Computed values

compound; space group; system; theory; result
Sc2ZnGa; -; (110) surface slab, about 9 Å thick, with Au for the outermost Ga; GAM; density of states within about 0.2 eV of the Fermi level 0.841 states/eV per atom
CaAgGe2(0 1 0); P2_1/m; 6.4 Å film; LDA; density of states within about 0.2 eV of the Fermi level 0.343 states/eV per atom
Ga5As3Se3; Pmm2; As-site S (S_As) (site 1 of 2), 1 in 12; rVV10; calculated gap between filled and empty levels 0.000 eV
Ba6Au2Al; Fmmm; neutral Au self-interstitial (Au_i), 27-atom cell, from the pure elements; r2SCAN; formation energy -1.10 eV